First-principles data

* BaTa$_{5}$Ni$_{3}$ (C2/m): the learned potential PET-OMat, at its own relaxed structure and not DFT's MLIP formation energy (MLIP-relaxed structures) -0.193 eV atom⁻¹